Computed values

In$_{2}$GaAlP$_{2}$As$_{2}$ [C2] was studied in HSE, where its mass density equals 4.641 g/cm³, its mean NN distance equals 2.446 Å, its unit-cell edge length a equals 8.180 Å, its length of lattice vector b equals 11.51 Å, its cell parameter along the c axis equals 5.783 Å and its β (conventional cell) equals 135.0 degrees.
The neutral sulfur vacancy ($\mathrm{V_{S}}$) (site 2 of 4) in TaMoS$_{4}$ [R3m] (24-atom cell) was studied in rVV10, where its density of states N(E) averaged over approximately E$_{F}$ ± 0.4 eV equals 0.239 states/eV per atom.
A neutral Ba vacancy (site 1 of 2) in Ba3TaSn2O9 [P2/m] (30-atom cell, from the pure elements) was studied in HSE (remark: doubtful: it includes the strain energy of another functional's geometry), where its defect formation energy equals 3.0 eV.
AuCu$_{4}$Zn$_{4}$ [I4/mmm] was studied in r²SCAN, where its unit-cell edge length a equals 7.949 Å, its cell parameter along the c axis equals 3.738 Å, its mass density equals 10.02 g/cm³, its mean NN distance equals 2.555 Å and its mean nearest-neighbour (NN) distance of zinc for a coordination number of 12 equals 2.659 Å.
Gd$_{2}$B$_{3}$C$_{2}$ [Cmmm] was studied in MACE-MPA-0 (machine-learned potential), where its E$_{form}$ equals -0.5 eV/atom.
A silver atom occupying a magnesium lattice site ($\mathrm{Ag_{Mg}}$) in MgScPt [P31m] (1 in 9) was studied in r2SCAN+SOC, where its density of states N(E) averaged over approximately E$_{F}$ ± 0.4 eV equals 0.671 states/eV per atom.
Within TASK, the (100) surface plane of IrSn$_{4}$ [P4/nbm] (12.7 Å film) (remark: doubtful) is found to have a density of states N(E) averaged over approximately E$_{F}$ ± 0.2 eV of 0.445 states/eV per atom.
Within PBEsol+SOC, the (001) surface plane of MoCo$_{8}$ [I4/mmm] (3.5 Å film) (remark: doubtful) is found to have a density of states N(E) averaged over approximately E$_{F}$ ± 0.2 eV of 1.532 states/eV per atom, a maximum site-projected spin moment of 1.458 μB and a maximum absolute local orbital moment of 0.064 μB.